Simulation summary

DFT-PBE predicts that Li2AlCrS4 (R-3m) has an atomic volume of 15.9 A^3/atom.